EV93 predicts that CrBr2 in C2/m has a max. atomic spin moment ms of 3.712 μB.
DFT-HSE06 predicts that Y2MnZrS6 (yttrium manganese zirconium sulfide) in R3, #146 (spiral magnetic structure, 120° turn angle) has a max. atomic spin moment ms of 4.443 μB and an energy difference ΔE with respect to the FM-initialised solution of -4.540 meV per Mn atom.
AM05+U predicts that Cs1 Gd1 S1 Se1 in P2/m, #10 has a max. atomic spin moment ms of 6.885 μB.
DFT-PBEsol gives Cr1 F2 O1 in C2/c, #15 a max. atomic spin moment ms of 1.952 μB.
DFT (LDA) predicts that RbCuMnTe2 (rubidium copper manganese telluride) in I-4m2, #119 has a max. atomic spin moment ms of 4.194 μB.
DFT-r2SCAN gives Lu2NiO4 in Fmmm a max. atomic spin moment ms of 1.503 μB.
WC predicts that CsFeI3 (cesium iron iodide) in P63/mmc, #194 (opposite spins on successive (0001) layers) has a max. atomic spin moment ms of 3.409 μB.
DFT-HSE06 predicts that RuTiTaO6 in P42nm (-1.5% biaxial strain in the (001) plane, other dimensions held) has a max. atomic spin moment ms of 0.846 μB.
SCAN gives C10H24N2NiO6 in C2, #5 (at p = 3 GPa) a max. atomic spin moment ms of 1.673 μB.
DFT-PBEsol predicts that FePd4Au intermetallic in Pmmm, #47 (up-up-down-down antiferromagnetic order) has a max. atomic spin moment ms of 3.155 μB, an energy difference E − E(ferromagnetic start) of 74.42 meV per Fe atom and a density of electronic states g(E) within roughly 0.4 eV on either side of the Fermi level of 0.985 states/eV per atom.
SCAN+rVV10 gives oxygen in P41212, #92 (at p = 6 GPa) a max. atomic spin moment ms of 0.838 μB.
DFT-HSE06 gives Ca2 F1 Ni1 O3 in P4/nmm, #129 (fixed Sr2NiO3F cell) a max. atomic spin moment ms of 0.906 μB.
DFT-HSE06 predicts that LuMoO4 (lutetium molybdenum oxide) in C2/c, #15 has a max. atomic spin moment ms of 0.821 μB.
DFT-r2SCAN gives Na2CuF4 (sodium copper fluoride) in P21/c, #14 (-1.2% (010) biaxial strain) a max. atomic spin moment ms of 0.760 μB.
DFT-r2SCAN predicts that Ti3VO8 (titanium vanadium oxide) in Immm, #71 has a max. atomic spin moment ms of 0.972 μB.
DFT-PBEsol predicts that Ag2CoSnS4 (silver cobalt tin sulfide) in I-4, #82 (+0.5% (001) biaxial strain) has a max. atomic spin moment ms of 1.911 μB, a ΔE vs. the undeformed cell of 0.189 meV atom⁻¹ and a mean biaxial stress (tension positive) of 0.283 GPa.